* ordered Cd0.75Zn0.25S0.25Se0.75 in Cm, (001)-plane biaxial strain: +1%: DFT (PBE) average electron effective mass 0.07 m₀
* TiVS4 in P-3m1: DFT-LDA D(E) averaged from about 0.2 eV below to about 0.2 eV above EF 0.591 states/eV per atom, highest spin magnetic moment among all atomic sites 0.000 Bohr magnetons
* TiTaSi4 in F222, +2% biaxial strain in the (010) plane: r2SCAN meta-GGA (remark: doubtful) energy relative to the unstrained structure 16.85 meV per atom
* alpha-AlF3, +3% (0001) biaxial strain, out-of-plane dimension fixed: DFT (PBEsol) average nearest-neighbor distance 1.815 Å, minimum distance from Al to its nearest neighbors 1.815 Å, d_max from Al to its first coordination shell 1.815 Å